Calculated properties

Within HSE06, an As atom (bonded to 2 Ga at 2.49 to 2.54 Å and 1 As at 2.53 Å; 0.8 Å into the GaAs from the interface) in a stack of As-terminated GaAs(001)/Al2O3 heterostructure (remark: one small model of the interface) is found to have a ground-state intrinsic atomic orbital (IAO) charge on the arsenic atom of -0.10 e.

An As atom (bonded to 2 Ga at 2.48 to 2.50 Å and 2 In at 2.62 to 2.63 Å; 9.7 Å into the In0.5Ga0.5As from the interface) in a stack of As-terminated In0.5Ga0.5As(001)/Al2O3 heterostructure was studied in HSE06 (remark: one small model of the interface; the alloy is an ordered stand-in), where its ground-state intrinsic atomic orbital (IAO) charge on the arsenic atom equals -0.17 e.

Within HSE06, an added As atom (bonded to 1 O at 1.83 Å and 2 Si at 2.38 to 2.39 Å; 0.5 Å into the Si from the Si/SiO2 interface at the channel's upper face) at a Si dangling bond (backed by two Si and one O) with As in place of the Si (charge 0; 0.5 Å into the Si from the Si/SiO2 interface at the channel's upper face) in a stack of Si(001)/SiO2/HfO2 stack (remark: one small model of the interface) is found to have a ground-state intrinsic atomic orbital (IAO) charge on the arsenic atom of 0.37 e.